DFT results

According to HSE06 hybrid DFT, the C7H14AgF3O3S4Si (001) surface (P21) (outermost layer H, subsurface a half layer of H, H, C and 2 H, from the bulk band edges) has an IP of 5.4 eV.

According to HSE06 hybrid DFT, the stannite-type Cu2CoSiS4 (001) surface (outermost layer a half layer of Cu, subsurface 2 S, from the bulk band edges) has an IP of 5.4 eV.

According to HSE06 hybrid DFT, the low-temperature monoclinic barium bismuthate (001) surface (P21/c) (outermost layer 2 O, subsurface 2 Bi, from the bulk band edges) has an IP of 4.7 eV.

At the r2SCAN meta-GGA level, a (10-1)-oriented surface of strontium yttrium niobate (Sr2YNbO6) (P21/c) (outermost layer O, subsurface O and O, from the bulk band edges) shows an IP of 6.1 eV.

According to HSE06 hybrid DFT, the (10-11) surface of SnGeTe2 (R-3m) (ending in half a plane of Sn over Te, from the bulk band edges) has an IP of 4.3 eV.

According to r2SCAN meta-GGA, the MgNbF6 (11-1) surface (C2/m) (outermost layer a half layer of F, subsurface F, from the bulk band edges) has an IP of 5.3 eV.

According to HSE06 hybrid DFT, the C4H3KN2O4 (001) surface (C2/c) (outermost layer H, subsurface CO, from the bulk band edges) has an IP of 6.6 eV.

According to HSE06 hybrid DFT, the (101) surface of ZrS (I41md) (ending in S over Zr, from the bulk band edges) has an IP of 4.0 eV.

At the r2SCAN meta-GGA level, the FeSi64 (100) surface (P-43m) (outermost layer 8 Si, subsurface 8 Si, 8 Si, 8 Si, 8 Si, 8 Si and FeSi8, from the bulk band edges) shows an IP of 4.9 eV.

At the HSE06 hybrid DFT level, the Li8Bi2PdO10 (001) surface (C2/m) (outermost layer Li, subsurface O, from the bulk band edges) shows an IP of 6.4 eV.

According to r2SCAN meta-GGA, the BaCu3O4 (001) surface (Cmmm) (outermost layer a half layer of Ba, subsurface Cu3O4, from the bulk band edges) has an IP of 2.0 eV.

According to r²SCAN+U, the 2H delafossite cuprous chromite (11-20) surface (outermost layer CuCrO2, subsurface CuCrO2, from the bulk band edges) has an IP of 4.6 eV.